decomposition of adsorbed SiCl(CH₃)₂ to adsorbed SiClCH₃ and adsorbed CH₃ on the Ni(111) surface | optB88-vdW//rev-vdW-DF2 (remark: not checked against measurements) | ΔE_r (each adsorbed species calculated separately) 0.08 eV
Magnéli phase Ti₄O₇ | RPBE//rev-vdW-DF2 (remark: not checked against measurements; open d shells are described poorly without a U) | Δ_fH at T = 298 K, harmonic, referenced to Ti(s) + O₂(g) at p(O₂) = 1 bar -2.770 eV/atom
removal of one neutral CO fragment from the free Ru(C₂H₄)(CO)⁻ ion to leave Ru(C₂H₄)⁻ | ωB97M-V//ωB97X-D3(BJ) (remark: not checked against measurements; spin-contaminated) | 0 K dissociation energy 2.38 eV
amorphous In-Ga-Zn oxide (In:Ga:Zn = 1:1:4), O atom (bonded to 1 In and 3 Zn; 2.77 Å from the defect) at an O vacancy holding one H (charge +1; as H on metal; the missing O was bonded to 1 Ga and 3 Zn; nearest metals Ga at 1.7 Å, Zn at 1.9 Å, Zn at 2.5 Å, Zn at 2.6 Å and Zn at 3.2 Å) | LAK on r2SCAN geometries (remark: such values missed their lab check; a learned potential made the glass; includes a lasting rearrangement of the glass) | ¹⁷O QCC (C_Q) -2.49 MHz